crystal & space group & theory & m$_{h}$* (ab plane) [m0] & c-axis hole effective mass [m0] \\
\hline
PbNiUO$_{6}$ & P312 & r2SCAN+U & 3.2 & 2.4 \\